Simulation summary

Calculations on an In atom (neighbours O at 2.05, 2.13, 2.14 and 2.34 Å; H at 1.77 Å; nearest metal Ga at 3.16 Å; 1.77 Å from the defect) at an O vacancy holding two H (charge 0; as two H on metals; the missing O was bonded to 3 In; nearest metals In at 2.0 Å, In at 2.2 Å, In at 2.3 Å, Ga at 3.0 Å and Zn at 3.1 Å) in amorphous In-Ga-Zn-O (In:Ga:Zn = 4:2:3) with HSE06 ΔSCF on r2SCAN geometries (remark: not checked against measurements; a learned potential made the glass) yield an In 3d chemical shift in binding energy, referenced to the average of all In sites in the defect-free film of 0.11 eV.
Calculations on a surface Ru atom (bonded to 9 Ru, and to Cl of the adsorbate; level with the adsorbate-free surface's top heavy atom; one of 7 alike) beside the adsorbed product of the step TiCl4 → TiCl3* + Cl* on bare Ru(0001) (coverage 0.99 per nm²) with r2SCAN on r2SCAN+rVV10 geometries (remark: the product may have lower forms) yield a Bader charge on Ru in the ground state of 0.04 e, a Bader charge on Ru in the core-hole state, including the charge of the hole of -0.23 e and an initial-state Ru 3d5/2 CLS range over like atoms (max − min) of 0.10 eV.